NiPtGeSi (P21/m), (011) surface, no spin by r2SCAN => work function 4.74 eV
(110)-oriented ScWC surface (Imma) by PBEsol => work function 3.80 eV
(10-12)-oriented Ho2ScHfB8 surface (P6/mmm) by PBEsol => work function 3.57 eV
V6Cu7Al (C2/m), (001) surface by r2SCAN => work function 4.25 eV
(111)-oriented Ti4NiGa10Ge surface (I4/mmm), no spin by r2SCAN => work function 4.41 eV
(111)-oriented Nb2MoGe2 surface (P4/mbm) by r2SCAN => work function 4.51 eV
(100)-oriented W2Tc3 surface (P42/mnm) by r2SCAN => work function 4.54 eV
(110)-oriented Y2ZrN3 surface (I4/mmm) by r2SCAN => work function 1.71 eV
(131)-oriented TiTa3Si2 surface (Cmmm) by r2SCAN => work function 4.36 eV
(103)-oriented CaNb2Ir2 surface (I4/mmm) by r2SCAN => work function 3.39 eV
(131)-oriented Ho3Er2Se6 surface (C2/m) by r²SCAN+rVV10 => work function 2.83 eV
(100)-oriented spinel LiTi2O4 surface by r2SCAN => work function 2.58 eV
CaTi4O6 (Cmcm), (130) surface by r2SCAN => work function 1.77 eV
(331)-oriented LiPd2Sn surface (Fm-3m) by r2SCAN => work function 3.95 eV
(10-10)-oriented chromium aluminum carbide MAX phase surface (P63/mmc), no spin by PBEsol => work function 4.44 eV
(001)-oriented Nb3S2 surface (I4/mmm) by r²SCAN+D4 => work function 4.11 eV
(110)-oriented TbCu4Ag surface (F-43m) by r2SCAN => work function 4.14 eV
Ti2MoN3 (R-3m), (0001) surface by r2SCAN => work function 5.82 eV
(211)-oriented Ti2RuIr surface (P4/mmm) by r2SCAN => work function 3.98 eV
WNiPt (P21/m), (001) surface, no spin by r2SCAN => work function 5.26 eV
(10-1)-oriented La5NSe4 surface (C2/m) by r2SCAN => work function 2.25 eV
(0001)-oriented YCo3GeB surface (P6/mmm) by r2SCAN => work function 4.01 eV
(001)-oriented Hf4TaN5 surface (I4/m) by r2SCAN => work function 2.31 eV
(10-10)-oriented Sc6RuTe2 surface (P-62m) by LDA => work function 3.34 eV